Compound, Space group, Theory, Result
BiAl3Te6, P21/c, r²SCAN+rVV10, magnetic moment per atom 0.00 μB per atom
IrSiTa, "Pnma, #62", r²SCAN+rVV10, formation energy -0.88 eV per atom
FeGa2Sn, "C222_1, #20", r²SCAN, formation energy 0.07 eV per atom
MnNb3Se8, "R3m, #160", r²SCAN+rVV10, largest atom-resolved magnetic moment 2.93 μ_B; J_s 0.00 T; magnetic energy difference ΔE = E_other − E_FM (lowest-energy other order) -1 meV per magnetic atom
Mg2HfCrC2N2, P63/mmc, r²SCAN, formation energy -0.74 eV per atom
KMoO2, R-3m, r²SCAN+U, largest atom-resolved magnetic moment 1.78 μ_B; J_s 0.00 T; magnetic energy difference ΔE = E_other − E_FM (lowest-energy other order) -61.4 meV per magnetic atom
α-tin monosulfide, -, AFQMC on cohesion (against r²SCAN+rVV10), AFQMC correction to the cohesive energy -0.02 eV per atom
ScRh3, Pm-3m, r²SCAN, shear modulus of elasticity 92 GPa; Young's modulus of elasticity 240 GPa